{"formula": "monoclinic AgAuTeSe3", "sg": "P2_1/m", "case": "F_Se center, Wyck. 2e, frac. coords [0.4, 0.25, 0.35]", "xc": "r2SCAN+rVV10 with HSE06 band edges", "number of singly occupied orbitals in the +1 charge state": 0.00, "number of singly occupied orbitals in the 0 charge state": 1}